Computed values

Compound & System & Functional & Remark & Result \\
\hline
α-cristobalite SiO$_{2}$(101) surface with a single-silanol density of 4.9 nm⁻² & reaction O-H* + Hf(NEtMe)4 → O-Hf(NEtMe)3* + HNEtMe (Hf(NEtMe)4 = tetrakis(ethylmethylamido)hafnium), lateral cell area 1.63 nm², under 10 Pa of gas & transition-state theory on r²SCAN+rVV10 & not checked against measurements; an upper limit & Arrhenius desorption energy E$_{des}$ of the gaseous product, T = 250 °C 0.70 eV; log10 of the attempt frequency for desorption of the volatile product in s⁻¹ at 250 °C 19.3; log10 of the desorption rate constant of the gaseous product in s⁻¹ at 250 °C 12.5 \\
amorphous Al$_{2}$O$_{3}$ surface bearing 7.2 OH groups per nm² & Mo(CO)6 adsorbed on a full inhibitor layer of octylphosphonic acid (bound by OctPO3H2 → OctPO3H2*; 4.5 per nm²), less one molecule per cell,, simulation cell cross-section 1.11 nm² & r²SCAN+rVV10 & not checked against measurements; one patch of a glass that a learned potential made; the reference layer relaxed to a lower form; the slab has a lower form & E$_{ads}$ of the molecule (negative = bound) -0.61 eV \\
bare W(110) & HfCl4 adsorbed on a full inhibitor layer of 1-octanethiol (bound by OctSH → C8H17S* + ½ H2; 6.1 per nm²), 1.48 nm² cell & optB88-vdW//r²SCAN+rVV10 & not checked against measurements & E$_{ads}$ of the molecule (negative = bound) -0.41 eV \\
clean Ru(0001) & bis(cyclopentadienyl)dimethylhafnium adsorbed on a full inhibitor layer of butanethiol (bound by BuSH → C4H9S* + ½ H2; 5.7 per nm²), lateral cell area 1.57 nm², under 10 Pa of gas & transition-state theory on r²SCAN+rVV10 & not checked against measurements; with estimated vibrations & log₁₀ of the equilibrium fractional surface coverage of the undissociated molecule at 250 °C, reactions excluded -9.4 \\